Computed values

| compound | case | method | remark | Voronoi spin population of the atom [electrons] |
|---|---|---|---|---|
| ferroelectric orthorhombic hafnium dioxide | defect pair of scandium incorporated on the hafnium sublattice and zirconium incorporated on the hafnium sublattice, charge 0, spin 1/2, about C1 symmetry, nucleus: Hf with 7 O at 2.02 to 2.25 Å, 2.25 Å from the atom with the most spin | PBEsol on HSE06 geometries | the electron may be partly the host's own | -0.009 |